At the hybrid DFT (HSE06) level, Sc$_4$GeBiTe$_2$ (P2/m) shows a calculated electronic band gap of 0.0 eV. According to DFT (r2SCAN), AlBN$_2$(010) (Pc) (11.3-Å-thick slab) has a surface energy σ of 2.4 J m-2. At the hybrid DFT (HSE06) level, YCu$_2$Zn(100) (Pnma) (3.4-Å-thick slab) (remark: doubtful) shows an average DOS within approximately ±0.2 eV of the Fermi level of 0.538 states/eV per atom. At the HISS level, C14 TaCo$_2$ shows an average DOS within approximately ±0.4 eV of the Fermi level of 0.379 states/eV per atom, a spin polarisation of the electronic states near the Fermi level of 10.85 % and a maximum atom-resolved spin moment of 2.179 μ_B. At the hybrid DFT (HSE06) level, a Ti dopant on a Sc site (TiSc) (12-fold site) in Sc$_6$RhAs$_2$ (P31m) (1 in every 18 substituted) shows an average DOS within approximately ±0.4 eV of the Fermi level of 0.653 states/eV per atom. At the DFT (PBEsol) level, BaMnCoP$_2$(100) (I$\bar{4}$m2) (7.6-Å-thick slab) shows an average DOS within approximately ±0.2 eV of the Fermi level of 0.653 states/eV per atom, a spin polarisation of the electronic states near the Fermi level of -40.35 % and a maximum atom-resolved spin moment of 2.732 μ_B. According to rev-vdW-DF2, a free-standing 2D crystal of HfBiTe (R$\bar{3}$m) (3-layer-thick film) (remark: doubtful) has a WF of 4.8 eV. At the SevenNet-l3i5 (machine-learned potential) level, Cu$_4$Bi$_4$Hf$_2$O$_8$Se$_3$S (Amm2) shows a volume of 15 A^3/atom. According to DFT (PBEsol), Cd$_4$OSe$_2$S (Pc) has a volume of 24 A^3/atom. According to ωB97X, Zn substituting for Sn in Cd2SnO4 (Pbam) (1 in 4) has a M$_{tot}$ per cell of 2 μ_B and a maximum atom-resolved spin moment of 0.344 μ_B. According to PBEsol+SOC, Sr4IrO6 (R-3c) has a net magnetic moment μ of 0.1 μ_B/atom. At the BEEF-vdW level, a Ba dopant on a Ta site (BaTa) in Ta$_2$N (ditantalum nitride) (P$\bar{3}$1m) (1 in every 18 substituted) shows an average DOS within approximately ±0.4 eV of the Fermi level of 0.374 states/eV per atom.